First-principles data

r²SCAN gives a Ga atom (bonded to 4 O at 1.79 to 1.95 Å) in low-density amorphous InGaZnO₄ (4.75 g/cm³) (sample 4, generated by quenching, no defect introduced) (remark: such values missed their lab check; a learned potential made the glass) a nuclear quadrupole coupling constant C_Q of ⁷¹Ga of -20.6 MHz and a quadrupolar asymmetry parameter ηQ of 0.73.